bare (100) face of TiN, reaction iPrOH → OiPr* + H* (by O-H scission, with the H going to the surface's N; iPrOH = isopropanol), A = 1.16 nm² per cell by r2SCAN+rVV10 (remark: this method missed its lab check on barriers; its electronic state is in doubt) -> activation barrier (from the adsorbed state) 0.36 eV
gas-phase dissociative electron attachment e⁻ + AuMe(NH3) → AuMe⁻ + NH3 by B2GP-PLYP-D3(BJ)//ωB97X-D3(BJ) (remark: not checked against measurements) -> thermochemical threshold energy at 0 K 0.70 eV
cadmium-doped wurtzite ZnO (25% of cation sites), (0001) film, equibiaxial strain +2%, one SQS realization, cell contents Zn36Cd12O48 by DFT-r2SCAN (remark: the same calculation in r2SCAN+rVV10 missed its lab check) -> optical permittivity perpendicular to c 4.97, optical permittivity along c 4.89
single gas-phase pair of neutral H and Ni atoms, lowest electronic state found, relative to the separated-atom limit by scalar-relativistic LDA (remark: not checked against measurements) -> interaction energy (0.6 Å apart) 29.61 eV, interaction energy (0.7 Å apart) 15.41 eV, interaction energy (0.8 Å apart) 7.382 eV, interaction energy (0.9 Å apart) 2.624 eV, interaction energy (1 Å apart) -0.229 eV, interaction energy (1.1 Å apart) -1.911 eV